Computed values

Within DFT (LDA), interstitial He in Hf3BN2 (Immm) is found to have a binding energy for single-He insertion of -4.03 eV, a ΔV on adding one He atom of 5.5 Å3 and a ΔM_tot of the cell on adding one He atom of 0.00 μ_B.